{"compound": "ZrNb2Mo2", "space_group": "Cmcm, no. 63", "system": "(001)-oriented surface, d_slab = 7.0 Å", "method": "DFT (LDA)", "N(E) within ~0.2 eV of EF [states/eV per atom]": 1.227}
{"compound": "Ca6Mg2N", "space_group": "Fm-3m, no. 225", "system": "(111)-oriented surface, d_slab = 17.7 Å", "method": "HSEsol", "N(E) within ~0.2 eV of EF [states/eV per atom]": 0.645}
{"compound": "CoCu8", "space_group": "I4/mmm", "system": "(001) surface, 3.6 Å film", "method": "hybrid DFT (HSE06)", "remark": "doubtful", "N(E) within ~0.2 eV of EF [states/eV per atom]": 0.311}
{"compound": "SrCa2Au", "space_group": "P4mm, no. 99", "method": "r2SCAN+SOC", "N(E) within ~0.2 eV of EF [states/eV per atom]": 0.868, "mean Fermi speed [10⁵ m/s]": 3.450}
{"compound": "HfPdCuIn", "space_group": "F-43m", "system": "(110) surface, 11.3 Å film", "method": "DFT (PBEsol)", "N(E) within ~0.2 eV of EF [states/eV per atom]": 0.570}
{"compound": "Y3NiGa3Si2", "space_group": "P-62m, no. 189", "system": "(10-10)-oriented surface, d_slab = 11.8 Å", "method": "DFT (PBEsol)", "N(E) within ~0.2 eV of EF [states/eV per atom]": 0.356}
{"compound": "MgZrPd2", "system": "(110) film, about 9 Å thick", "method": "DFT (r2SCAN)", "remark": "doubtful", "N(E) within ~0.2 eV of EF [states/eV per atom]": 0.672}
{"compound": "Sr2Au", "space_group": "Pnnm, no. 58", "system": "(001)-oriented surface, d_slab = 11.2 Å", "method": "DFT (PBEsol)", "N(E) within ~0.2 eV of EF [states/eV per atom]": 0.593}